Computed values

Stillinger-Weber (force field) run on HgZnSeTe (R3m), -1% uniaxial strain along [11-20] finished: energy relative to the unstrained structure = 0.494 meV per atom, uniaxial stress (tension positive) = -0.604 GPa
PBEsol run on ZrVC2 (P4/mmm) finished: mass density = 6.375 g cm⁻³, mean distance to the closest neighbouring atom = 2.188 Å, lattice constant a = 3.145 Å, c-axis length = 4.377 Å, V-site bond length averaged over the 6 nearest neighbours = 2.212 Å
LDA run on Al2AsSb (R3m) finished: B0 = 63 GPa
PW91 run on Mo₃Ni (Pm3̄m) finished: DOS near EF (about ±0.2 eV) = 0.805 states/eV per atom, ⟨vF⟩ = 5.426 10⁵ m/s
PBEsol run on VNbCN (P3m1), under biaxial strain of -1.5% in the (112̄0) plane finished: DOS near EF (about ±0.2 eV) = 0.516 states/eV per atom, ⟨vF⟩ = 3.624 10⁵ m/s
PBE+SOC run on HfTiSi2 (P21/m) finished: DOS near EF (about ±0.2 eV) = 0.268 states/eV per atom
EAM (force field) run on MoSi2-type Au₂Al (I4/mmm), uniaxial ε_[001] = -3%, ε⊥ = 0 finished: energy relative to the unstrained structure = 7.008 meV per atom, uniaxial stress (tension positive) = -4.652 GPa
r²SCAN run on La₇Ni₃ (P6₃mc) finished: formation energy = -0.21 eV per atom